First-principles data

Compound; Space group; Case; Theory; Minimum optical phonon frequency ω_min at the Γ point (imaginary modes negative) [cm^-1]
GaInNAs; Pmn21; -3% biaxial strain in the (001) plane; PET-OMat-S (machine-learned potential); 62.37
InAlB2P4; Pmm2; at 5 GPa; DFT-LDA; 73.07